First-principles data

Formula  Symmetry  Case  Method  Remark  Result
gas-phase dissociative ionization e⁻ + InCl2(NMe3) → InCl(NMe3)⁺ + Cl + 2 e⁻  -  -  r2SCAN-D4//ωB97X-D3(BJ)  not checked against measurements  thermochemical threshold at 0 K 10.20 eV
ScPtGe  Pnma  r²SCAN geometry, b < a < c setting  DFT (PBEsol)  -  ballistic conductance per unit area across the (001) plane 0.311 ×10¹⁵ S/m²; ballistic conductance per unit area across the (100) plane 0.414 ×10¹⁵ S/m²; ballistic conductance per unit area across the (010) plane 0.558 ×10¹⁵ S/m²; ballistic conductance per unit area across the (110) plane 0.510 ×10¹⁵ S/m²; ballistic conductance per unit area across the (101) plane 0.380 ×10¹⁵ S/m²; ballistic conductance per unit area across the (011) plane 0.516 ×10¹⁵ S/m²
aqueous HF + B(NH2)2(NHB(OH)(NH2)) reaction that gives B(NH2)3 + BF(OH)(NH2)  -  in pure water, 1 M undissociated molecules, continuum solvation only  LC-ωPBE-D3(BJ)/SMD//B3LYP-D4  ωB97M-V favors borates' fluorination far too much, to judge by measurements; the continuum hydrates HF too weakly  Gibbs free energy of reaction at 25 °C -59.2 kJ mol⁻¹
Rh_6 cluster adsorbed on Ir(111)  -  adsorbed without reacting with the surface  DFT (PBEsol)  the same calculation in r2SCAN+rVV10 missed its lab check; a larger cell may hold a lower, longer shape  energy of the heaped or upright form less the flat-lying form 1.29 eV